Computed values

When PbMg2I3Br3 (Pm) is calculated with WC (remark: doubtful: it includes the strain energy of another functional's geometry), the enthalpy of mixing ΔH_mix from the R3m end members PbMg2I6 and PbMg2Br6 is 6.698 meV per atom.